Hg$_2$MgS$_4$Zn(11-20) [R3m, rhombohedral], 6.0 Å slab | AM05 | ionization energy: 5.8 eV
pyrite-type O$_2$Zn(001), 7.3 Å slab | GGA-PBEsol | ionization energy: 5.2 eV